Within r2SCAN meta-GGA, tetragonal Pb$_{4}$C$_{3}$Ge in #115 is found to have a ρ of 8.918 g/cm³, an average distance from each atom to its closest neighbor of 2.380 angstrom, a unit-cell parameter a of 3.879 angstrom, a unit-cell edge length c of 11.60 angstrom and a mean first-shell distance at the Pb site of 2.337 angstrom.
Within DFT (PBE), ZrMoN2 in R-3m is found to have a ρ of 8.048 g/cm³, an average distance from each atom to its closest neighbor of 2.228 angstrom, a unit-cell parameter a of 3.197 angstrom, a unit-cell edge length c of 15.04 angstrom and a Zr-site bond length averaged over the 6 nearest neighbours of 2.238 angstrom.
TiYAl2O6 in P4/mmm was studied in DFT (PBEsol), where its ρ equals 4.920 g/cm³, its average distance from each atom to its closest neighbor equals 1.963 angstrom, its unit-cell parameter a equals 3.651 angstrom, its unit-cell edge length c equals 7.260 angstrom and its Ti-site bond length averaged over the 12 nearest neighbours equals 2.559 angstrom.
cubic BaZrO$_{3}$ (+3% biaxial strain in the (001) plane) was studied in DFT (PBE), where its ρ equals 5.781 g/cm³, its average distance from each atom to its closest neighbor equals 2.311 angstrom, its shortest Ba nearest-neighbour distance equals 3.019 angstrom, its longest Ba bond length in the first coordination shell equals 3.085 angstrom and its out-of-plane strain normal to (001) equals -1.486 %. Measurements on unstrained BaZrO3 (perovskite type, Pm-3m) find a density of 6.232 g/cm³ (X-ray cell volume).